Calculated properties

| Crystal | System | Functional | Remark | Result |
|---|---|---|---|---|
| elementary step CHCHCCHCHC* + * → CCHCHC* + C2H2* on W(110) | - | optB88-vdW//rev-vdW-DF2 | the same calculation in rev-vdW-DF2 missed its lab check | reaction barrier measured from the adsorbed reactant 0.39 eV |
| the reaction cyclo[CCH2CH2CH(O)CHCH2CH2CH]* → cyclo[CCH(O)CH2CH2CCHCH2CH2]* + H* on Rh(211) | - | optB88-vdW//rev-vdW-DF2 | the same calculation in rev-vdW-DF2 missed its lab check | reaction barrier measured from the adsorbed reactant 0.32 eV |
| dissociation of adsorbed SiFI2 into adsorbed SiI2 and F on Si/Ti-terminated C54 TiSi2(131) (a < b < c setting) | - | RPBE//rev-vdW-DF2 | the barrier may be far too high, as the path may not begin at the reactant's lowest pose; further bonds break past the saddle | reaction barrier measured from the adsorbed reactant 0.40 eV |
| elementary step Al(acac)(N(CH3)2)2* → Al(acac)(N(CH3)2)* + N(CH3)2* over NiAl(110) with mixed Al/Ni termination | acac: acetylacetonate | RPBE//rev-vdW-DF2 | - | reaction barrier measured from the adsorbed reactant 0.23 eV; transition-state level on the energy profile, with the gas-phase reactant as zero 0.15 eV |
| Mo(C6H6)2* → Mo(C6H6)* + C6H6* on NH-precovered Mo(110) (4.6 NH/nm²) | supercell area of 1.75 nm² | r2SCAN+rVV10//rev-vdW-DF2 | the same calculation in rev-vdW-DF2 missed its lab check on clean surfaces' barriers; the saddle is mainly another motion than the bond's breaking | reaction barrier measured from the adsorbed reactant 1.21 eV |
| elementary step AlH2(CH3)* → AlH2* + CH3* on IrAl(110) with mixed Al/Ir termination | - | RPBE//rev-vdW-DF2 | a bond is so stretched that an adsorbate may be little more than its pieces; the barrier may be far too high, as the path may not begin at the reactant's lowest pose | reaction barrier measured from the adsorbed reactant 1.66 eV |
| the reaction C6H6* → cyclo[CCHCHCHCHCH]* + H* on Ru(0001) | - | RPBE//rev-vdW-DF2 | - | reaction barrier measured from the adsorbed reactant 0.89 eV; transition-state level on the energy profile, with the gas-phase reactant as zero 0.25 eV |
| Br loss from MoOBr2* to give MoOBr* and Br* on the Si-terminated (10-11) facet of hexagonal-phase MoSi2 | - | r2SCAN+rVV10//rev-vdW-DF2 | the same calculation in rev-vdW-DF2 missed its lab check | reaction barrier measured from the adsorbed reactant 0.62 eV |